Formula	Space group	Case	Method	Result	expt.
Al2 Mo5 Pt1	P-4m2	same cell size and shape as Mo5CuAl2	r2SCAN+SOC	computed bandgap 0.0 eV	-
TiSi3C4	P3m1	at 5 GPa	HSE	computed bandgap 1.7 eV	-
MgGa2	R-3m	-	LDA (VWN)	density of states within about 0.2 eV of the Fermi energy 0.471 states/eV per atom; mean Fermi speed 9.138 10⁵ m/s	-
CaMg2S3	Immm	-	GGA-PBEsol	atomic volume 19 Å³ per atom	-
Ca1 Mg5 P4	P-3m1	-	HSE	computed direct band gap 2.789 eV; hole effective mass mh* harmonically averaged over directions 0.332 m₀; GH 35.52 GPa; E_Hill 89.76 GPa; elastic tensor component C11 121.1 GPa; elastic tensor component C12 51.25 GPa	-
Rb4SnGe3Sb2Bi2	Cm	-	r²SCAN	compression modulus 25 GPa	-
Hf1 O4 Pb1	Cmmm	-	GGA-PBEsol	GH 73.84 GPa; E_Hill 194.4 GPa; Poisson's ratio νH in the Hill approximation 0.316; longitudinal wave velocity of the polycrystalline aggregate 5.406 km s⁻¹; shear sound speed (polycrystalline) 2.802 km s⁻¹	-
Br1 F3 Na4	Pm-3m	-	r²SCAN	D_calc 2.830 g/cm³; mean nearest-neighbour (NN) spacing 2.560 angstrom; a 5.121 angstrom; average nearest-neighbor distance around F (CN = 6) 2.560 angstrom; average nearest-neighbor distance around Br (CN = 6) 2.560 angstrom	-
Cd3HgZn3Se7	R3m	-	PET-MAD-S 1.6 (machine-learned potential)	lowest zone-center optical phonon frequency (negative if imaginary) 18.57 cm⁻¹; κl,avg (300 K) 1.415 W/(m·K); in-plane (⊥ c) lattice thermal conductivity at room temperature 1.752 W/(m·K); c-axis phonon thermal conductivity κph at room temperature 0.741 W/(m·K); average κL at room temperature (isotopically pure) 1.445 W/(m·K)	-
Sr2LaNbO6	R-3	-	GGA-PBEsol	static relative permittivity 56	Sr(La0.5Nb0.5)O3 (alloy): static permittivity = 37 (ceramic, microwave frequency)
Pb7STe6	R-3m	-	r²SCAN	a 4.564 angstrom; cell length c 78.17 angstrom; D_calc 7.942 g/cm³; mean nearest-neighbour (NN) spacing 3.212 angstrom	-
Ca1 F6 La1 Na1	P3	-3% biaxial strain parallel to (0001), zero out-of-plane strain	DD-RSH-CAM	computed direct band gap 13.90 eV	-
Ni1 V5	P2/m	-	r²SCAN	atomic volume 13 Å³ per atom	-
ordered In0.2Ga0.8P	R3m	-	GFN1-xTB (tight binding)	atomic volume 23 Å³ per atom	-
Pt (platinum)	I4/mmm	-	GGA-PBEsol	in-plane ρλ product 4.075 10⁻¹⁶ Ω m²; (ρλ)_c 3.397 10⁻¹⁶ Ω m²; structural energy difference ΔE relative to the fcc phase 10.23 meV atom⁻¹	-
C4 Hf1 Nb2 Ti1	P2/m	-	HSEsol	density of states within about 0.2 eV of the Fermi energy 0.252 states/eV per atom	-